DFT-r2SCAN run on CaLa₂Ag₅Au [Amm2] finished: average distance from Au to its 3 nearest neighbors = 2.796 Å
optB86b-vdW run on (111) L12-ordered CoPt₃ surface, 11.1 Å film (remark: doubtful: it includes the strain energy of another functional's geometry) finished: surface formation energy = 2.02 J/m²
LDA (VWN) run on TaVMn [Imma], neutral V-on-Ta antisite, 36-atom cell finished: net spin magnetization integrated over the cell = 0.000 μB, maximum spin magnetic moment on a single atom = 0.000 μB
vdW-DF run on rutile-type calcium chloride, In on the Ca site, 1 in 8 finished: substitutional energy = 5.16 eV
r2SCAN+SOC run on Mg3IrAu2 [P4/mmm], (110) surface, 4.4 Å film (remark: doubtful: it includes the strain energy of another functional's geometry) finished: surface formation energy = 1.17 J/m²
DFT-r2SCAN run on (101̄0) Mg₃Y₃Ir₂Au surface [P6̄2m], 6.4 Å film finished: nearest-neighbor distance averaged over all atoms = 2.712 Å, height difference between the highest and lowest nuclei in the film = 5.129 Å, minimum atomic pair distance r_min = 2.641 Å
LAK run on beta-lithium phosphate [Pmn2₁], Br on the O site (site 3 of 3), 1 in 16 finished: net spin magnetization integrated over the cell = 1 μB, maximum spin magnetic moment on a single atom = 0.304 μB
DFT-PBEsol run on ordered Sn₀.₀₆₂₅Ge₀.₇₅Si₀.₁₈₇₅ [P3m1], neutral missing Si atom (site 3 of 3), 64-atom cell finished: calculated occupied-unoccupied gap = 0.000 eV